Q: What does DFT-PBEsol give for LiSrCuF$_{6}$ (lithium strontium copper fluoride) (space group P312, #149)?
A: The formation energy is -2.6 eV per atom.